According to RPBE, the bound vacancy–nitrogen pair in cubic Fe (Im$\bar{3}$m) (FM, N coordinated by 5 Fe) has a nearest N–Fe separation of 1.81 Å and an off-center displacement of N from the vacancy at the nearest ideal Fe site of 1.31 Å.